Computed values

According to MACE-MPA-0 (machine-learned potential), a neutral Nb vacancy (site 6 of 8) in Nb4CP3 (P3m1) (48-atom cell, from the pure elements) has a formation enthalpy of 1.8 eV. According to rSCAN, a (111)-oriented surface of cubic strontium difluoride (film thickness 16.6 Å) has a conduction band minimum below the vacuum level of 1.0 eV.